First-principles data

La$_6$GaSn$_2$, thin (10$\bar{1}$0)-oriented layer, thickness ≈ 7 Å, indices referred to the ordered cell by hybrid DFT (HSE06) -> computed band gap 0.00 eV